## LiHfIrSn (F-43m, #216)
r2SCAN meta-GGA results
remark: without LO-TO splitting
ω<sub>max</sub>(Γ): 382 1/cm